r²SCAN+rVV10 run on one Zn atom on free-standing monolayer 1H-MoS2 with two neighbouring S vacancies in the upper face, where it lands from below (remark: this method missed its lab check) finished: z − z_mid, with z_mid the mid-plane of the sheet = -4.11 Å
r²SCAN+rVV10 run on one Cr atom on substrate-free monolayer 1H-MoS2 with a Mo-centred vacancy including three of its first-shell S atoms (cut from the top face), adsorption minimum, atom coming from beneath the sheet (remark: this method missed its lab check) finished: z − z_mid, with z_mid the mid-plane of the sheet = -0.37 Å
r²SCAN+rVV10 run on Na single atom + V_Se(top) in free-standing GaSe monolayer, adsorption from the upper side, relaxed (remark: this method missed its lab check) finished: z − z_mid, with z_mid the mid-plane of the sheet = 3.78 Å
r²SCAN+rVV10 run on single K atom on Se-deficient freestanding monolayer 1T-PtSe2, one Se atom removed from the top surface, at the saddle point for penetration through the sheet finished: z − z_mid, with z_mid the mid-plane of the sheet = -0.92 Å, Bader charge of K = 0.77 e, local magnetic moment on the K atom from Hirshfeld partitioning = 0.01 μ_B, N↑ − N↓ = 1 μ_B, shortest K–Se interatomic distance = 2.88 Å, shortest K–Pt interatomic distance = 2.89 Å
r²SCAN+rVV10 run on one K atom on free-standing monolayer 1H-WS2 with one S vacancy in the upper face, where it lands from below (remark: this method missed its lab check) finished: z − z_mid, with z_mid the mid-plane of the sheet = -4.03 Å
rev-vdW-DF2 run on one Zr atom on free-standing monolayer 1H-NbS2 with one S vacancy in the upper face, where it lands from above (remark: the same calculation in r2SCAN+rVV10 missed its lab check) finished: z − z_mid, with z_mid the mid-plane of the sheet = 2.23 Å
r²SCAN+rVV10 run on single W atom on S-deficient freestanding monolayer 1T-PtS2, one S atom removed from the top surface, at the site with the largest binding energy (remark: a lower state that displaces an atom of the sheet isn't counted) finished: z − z_mid, with z_mid the mid-plane of the sheet = 0.22 Å, Bader charge of W = 1.52 e, local magnetic moment on the W atom from Hirshfeld partitioning = 1.11 μ_B, N↑ − N↓ = 2 μ_B, shortest W–S interatomic distance = 2.39 Å, shortest W–Pt interatomic distance = 2.41 Å
r²SCAN+rVV10 run on one Ag atom on free-standing monolayer 1T-HfSe2 with one Se vacancy in the upper face, where it lands from below (remark: this method missed its lab check) finished: z − z_mid, with z_mid the mid-plane of the sheet = -3.01 Å
rev-vdW-DF2 run on one Rh atom on a free-standing trigonal-prismatic (1H) NbS2 monolayer missing one S atom from its upper face, at the saddle point for penetration through the sheet finished: z − z_mid, with z_mid the mid-plane of the sheet = -0.69 Å, Bader charge of Rh = -0.10 e, local magnetic moment on the Rh atom from Hirshfeld partitioning = 0.00 μ_B, N↑ − N↓ = 0 μ_B, shortest Rh–S interatomic distance = 2.29 Å, shortest Rh–Nb interatomic distance = 2.61 Å
r²SCAN+rVV10 run on one Na atom on substrate-free monolayer 1H-MoSe2 with a Mo-centred vacancy including three of its first-shell Se atoms (cut from the top face), at the saddle point for penetration through the sheet finished: z − z_mid, with z_mid the mid-plane of the sheet = -0.49 Å, Bader charge of Na = 0.81 e, local magnetic moment on the Na atom from Hirshfeld partitioning = 0.00 μ_B, N↑ − N↓ = 1 μ_B, shortest Na–Se interatomic distance = 2.63 Å, shortest Na–Mo interatomic distance = 3.19 Å
rev-vdW-DF2 run on one Na atom on free-standing monolayer 1H-NbS2 with one S vacancy in the upper face, at the transition state for passing through finished: z − z_mid, with z_mid the mid-plane of the sheet = -0.65 Å, Bader charge of Na = 0.78 e, local magnetic moment on the Na atom from Hirshfeld partitioning = 0.00 μ_B, N↑ − N↓ = 0 μ_B, shortest Na–S interatomic distance = 2.39 Å, shortest Na–Nb interatomic distance = 3.08 Å
r²SCAN+rVV10 run on one Rh atom on suspended single-layer 1H-WS2 with a pair of neighbouring V_S in the upper face, at the saddle point for penetration through the sheet finished: z − z_mid, with z_mid the mid-plane of the sheet = 0.19 Å, Bader charge of Rh = -0.23 e, local magnetic moment on the Rh atom from Hirshfeld partitioning = 0.16 μ_B, N↑ − N↓ = 1 μ_B, shortest Rh–S interatomic distance = 2.25 Å, shortest Rh–W interatomic distance = 2.34 Å